We ran r2SCAN meta-GGA on a Zn atom (bonded to 4 O at 1.92 to 2.01 Å) in amorphous In-Ga-Zn oxide (In:Ga:Zn = 1:3:2) (defect-free, quenched sample 4) (remark: such values missed their lab check; a learned potential made the glass) and found that its quadrupole coupling C_Q of ⁶⁷Zn is 14.8 MHz and its field-gradient asymmetry η is 0.17. When NH2* dissociation to NH* + H* at the (10-11) surface of ruthenium is calculated with r2SCAN+rVV10//rev-vdW-DF2 (remark: not checked against measurements), the reaction energy (each species adsorbed separately) is -0.74 eV. We ran PBEsol on r2SCAN+rVV10 geometries on perovskite-type SrTiO3 ((110) film at +2% biaxial strain, space group Cc, pseudocubic axes a ≤ b) (remark: this method missed its lab check) and found that its optical permittivity along a is 6.01, its optical permittivity along b is 6.01 and its optical permittivity along c is 5.76. We ran r2SCAN meta-GGA on Ni interstitial at the As-core 30° Shockley partial dislocation in GaAs in No. 216 (Burgers vector 1/6⟨112⟩, line along ⟨110⟩, glide plane (111), core structure: glide set, with its core atoms paired along the line, one defect per 16.0 Å of line) and found that its distance from Ni to its nearest atom (at the core, charge -1) is 2.23 Å, its Löwdin charge of Ni (at the core, charge -1) is 0.66 e, its Hirshfeld moment of Ni (at the core, charge -1) is 0.62 μB, its distance of its best site from the core's centre (charge -1) is 2.4 Å and its excess Voronoi volume of its best site in the clean core (charge -1) is 1.7 %. When the reaction CHNH* → CH* + NH* on Mo(110) is calculated with optB88-vdW//rev-vdW-DF2 (remark: the same calculation in rev-vdW-DF2 missed its lab check), the activation barrier from the adsorbed reactant is 0.64 eV. When CH3CHC(O)CHCHCHCH* dissociation to CH2CHC(O)CHCHCHCH* + H* at the (111) surface of nickel is calculated with harmonic transition-state theory on rev-vdW-DF2 (remark: this method missed its lab check on barriers; close to its periodic image, so may depend on the cell's size), the log10 of the forward rate constant in s⁻¹ (200 °C) is 8.5, the log10 of the forward rate constant in s⁻¹ (300 °C) is 9.3, the log10 of the forward rate constant in s⁻¹ (400 °C) is 9.8 and the log10 of the backward rate constant in s⁻¹ (300 °C, per site at unit coverages) is 6.4. When B on a lattice site paired with As on a lattice site (BC–AsC) in cubic diamond (C) (charge 0, atom: C with 3 C at 1.51 to 1.54 Å and 1 B at 1.55 Å, 1.5 Å from the defect) is calculated with HSE06 ΔSCF on r2SCAN geometries (remark: such values missed their lab check), the core-level C 1s binding-energy shift (relative to the perfect crystal) is -1.17 eV. We ran rev-vdW-DF2 on the reaction SiI3CH2CHCH2* → SiI2CH2CHCH2* + I* on Si-terminated IrSi(011) (axes b < a < c) (remark: not checked against measurements) and found that its reaction energy (each species adsorbed separately) is -1.83 eV.